Simulation summary

triclinic C$_{16}$H$_{16}$Ag$_2$F$_6$N$_2$O$_6$S$_4$ (P-1)
functional: r2SCAN+rVV10
mean Bader basin volume V$_{Bader}$ of Ag: 19.8 Å³
mean Bader basin volume V$_{Bader}$ of C: 9.2 Å³
mean Bader basin volume V$_{Bader}$ of O: 17.1 Å³
mean Bader basin volume V$_{Bader}$ of N: 13.3 Å³
mean Bader basin volume V$_{Bader}$ of H: 6.1 Å³
mean Bader basin volume V$_{Bader}$ of S: 12.4 Å³

Cs2ZnF4 (I4/mmm)
functional: DFT (r2SCAN)
mean Bader basin volume V$_{Bader}$ of Cs: 33.1 Å³
mean Bader basin volume V$_{Bader}$ of Zn: 8.8 Å³
mean Bader basin volume V$_{Bader}$ of F: 14.2 Å³

orthorhombic Co$_5$YP$_3$ (Cmcm)
functional: DFT (r2SCAN)
mean Bader basin volume V$_{Bader}$ of Y: 14.7 Å³
mean Bader basin volume V$_{Bader}$ of Co: 10.8 Å³
mean Bader basin volume V$_{Bader}$ of P: 14.8 Å³

monoclinic Ni$_5$Nd$_2$B$_4$ (C2/m)
functional: DFT (r2SCAN)
mean Bader basin volume V$_{Bader}$ of Nd: 18.1 Å³
mean Bader basin volume V$_{Bader}$ of Ni: 12.8 Å³
mean Bader basin volume V$_{Bader}$ of B: 8.8 Å³

tetragonal Ga$_8$Zn$_2$Cu (P4/mmm)
functional: DFT (r2SCAN)
mean Bader basin volume V$_{Bader}$ of Cu: 14.5 Å³
mean Bader basin volume V$_{Bader}$ of Zn: 15.2 Å³
mean Bader basin volume V$_{Bader}$ of Ga: 17.3 Å³

monoclinic CaK$_2$P$_2$O$_6$ (C2/m)
functional: DFT (r2SCAN)
mean Bader basin volume V$_{Bader}$ of K: 18.8 Å³
mean Bader basin volume V$_{Bader}$ of Ca: 11.8 Å³
mean Bader basin volume V$_{Bader}$ of P: 5.4 Å³
mean Bader basin volume V$_{Bader}$ of O: 17.1 Å³

Cs2RbHgH5 (I4/mcm)
functional: DFT (r2SCAN)
mean Bader basin volume V$_{Bader}$ of Cs: 39.0 Å³
mean Bader basin volume V$_{Bader}$ of Rb: 33.0 Å³
mean Bader basin volume V$_{Bader}$ of Hg: 30.8 Å³
mean Bader basin volume V$_{Bader}$ of H: 14.8 Å³

orthorhombic PdRhGe$_2$ (Pmn2$_1$)
functional: DFT (r2SCAN)
mean Bader basin volume V$_{Bader}$ of Rh: 16.9 Å³
mean Bader basin volume V$_{Bader}$ of Pd: 16.6 Å³
mean Bader basin volume V$_{Bader}$ of Ge: 14.4 Å³

monoclinic Ti$_2$RhSe$_6$ (C2/m)
functional: r2SCAN+rVV10
mean Bader basin volume V$_{Bader}$ of Rh: 15.1 Å³
mean Bader basin volume V$_{Bader}$ of Ti: 9.4 Å³
mean Bader basin volume V$_{Bader}$ of Se: 26.9 Å³

rhombohedral BiGa$_2$As (R3m)
functional: r2SCAN+rVV10
mean Bader basin volume V$_{Bader}$ of Ga: 19.7 Å³
mean Bader basin volume V$_{Bader}$ of Bi: 36.8 Å³
mean Bader basin volume V$_{Bader}$ of As: 31.2 Å³

rhombohedral GaAgPt$_2$Sc$_4$ (R-3m)
functional: DFT (r2SCAN)
mean Bader basin volume V$_{Bader}$ of Sc: 10.9 Å³
mean Bader basin volume V$_{Bader}$ of Pt: 29.4 Å³
mean Bader basin volume V$_{Bader}$ of Ag: 22.9 Å³
mean Bader basin volume V$_{Bader}$ of Ga: 22.1 Å³

tetragonal AuRhBaP (P4/nmm)
functional: DFT (r2SCAN)
mean Bader basin volume V$_{Bader}$ of Ba: 26.4 Å³
mean Bader basin volume V$_{Bader}$ of Rh: 16.6 Å³
mean Bader basin volume V$_{Bader}$ of Au: 26.7 Å³
mean Bader basin volume V$_{Bader}$ of P: 20.7 Å³

Cu9Ag (Pmmm)
functional: DFT (r2SCAN)
mean Bader basin volume V$_{Bader}$ of Cu: 11.7 Å³
mean Bader basin volume V$_{Bader}$ of Ag: 15.8 Å³

C16H13N3O (Pc)
functional: r2SCAN+rVV10
mean Bader basin volume V$_{Bader}$ of C: 10.1 Å³
mean Bader basin volume V$_{Bader}$ of H: 6.0 Å³
mean Bader basin volume V$_{Bader}$ of O: 16.3 Å³
mean Bader basin volume V$_{Bader}$ of N: 14.9 Å³

monoclinic Ga$_2$Hg$_2$Br$_7$ (Cm)
functional: r2SCAN+rVV10
mean Bader basin volume V$_{Bader}$ of Hg: 31.2 Å³
mean Bader basin volume V$_{Bader}$ of Ga: 12.6 Å³
mean Bader basin volume V$_{Bader}$ of Br: 36.9 Å³

Fe3Co2 (R-3m)
functional: DFT (r2SCAN)
mean Bader basin volume V$_{Bader}$ of Fe: 11.2 Å³
mean Bader basin volume V$_{Bader}$ of Co: 11.8 Å³